DFT results

Compound & Space group & Case & Functional & Result \\
\hline
CaNi2O5 & Pmmn & Pt substituting for Ni, 1 in 8 & r2SCAN+rVV10 & density of states within about 0.4 eV of the Fermi level 0.253 states/eV per atom; spin polarisation near the Fermi level 25.37 %; net spin moment of the cell 6.25 μB; largest spin moment on one atom 0.931 μB \\
WPt$_{6}$Zn & P4/mmm & $\mathrm{V_{Zn}}$[0], 32-atom host supercell & HSE06 & density of states within about 0.4 eV of the Fermi level 0.406 states/eV per atom \\
Mg$_{4}$La$_{2}$PtAg & Amm2 & $\mathrm{V_{Ag}}$[0], 32-atom host supercell & r²SCAN & mean outward shift of the defect site's first shell of neighbours -0.028 Å; largest shift of a host atom 0.129 Å \\
Ca4MgGa3 & P4/mmm & Hg substituting for Ga (site 1 of 3), 1 in 12 & HSE06 & density of states within about 0.4 eV of the Fermi level 0.381 states/eV per atom \\
In2HfSiO7 & Cm & - & HSE06 & electron effective mass 0.42 m_e \\
YRh$_{2}$B$_{2}$C & I4/mmm & (100) surface, 5.6 Å thick film & r²SCAN & density of states within about 0.2 eV of the Fermi level 0.352 states/eV per atom \\
ordered Ba$_{0.5}$Ca$_{1.5}$Ge & Pmc2$_{1}$ & (110) surface, 8.6 Å thick film & HSE12+SOC & ionization potential 2.58 eV \\
RbBrCl$_{2}$ & P6$_{3}$/mmc & $\mathrm{V_{Br}}$[0], 32-atom host supercell & PBEsol & net spin moment of the cell 0.952 μB; largest spin moment on one atom 0.159 μB \\
La$_{2}$AgP$_{2}$O & C2/m & - & PBEsol & volume 20.4 Å³/atom \\
Fe$_{2}$Si$_{3}$ & P$\bar{3}$m1 & $\mathrm{Ru_{Fe}}$, 1 of 18 replaced & optB86b-vdW & density of states within about 0.4 eV of the Fermi level 0.611 states/eV per atom \\
ZrTeS$_{4}$ & C2/m & atomically thin sheet, N = 3 layers & rVV10 & ionization potential 6.13 eV \\
MnIn$_{2}$HfO$_{6}$ & R3 & - & BLYP & largest spin moment on one atom 4.436 μB \\